Calculated properties

Na2GaAlS4 (sodium gallium aluminum sulfide) (I-4) was studied in HSE, where its calculated band gap equals 4.3 eV. Within HSE, CrNb2Se6 (chromium niobium selenide) (P-1) is found to have a calculated band gap of 0.0 eV. intermetallic Co5Ir (Pmmn) was studied in r²SCAN, where its calculated band gap equals 0.0 eV. BaPu4S8 (barium plutonium sulfide) (C2/m) was studied in HSE, where its calculated band gap equals 0.6 eV.